First-principles data

Within PBEsol, WSiGe (space group Amm2) (remark: doubtful: the cell and its end members may not have kept one structure) is found to have an E_mix (ref. WSi2 and WGe2, both Cmcm) of 26.71 meV per atom.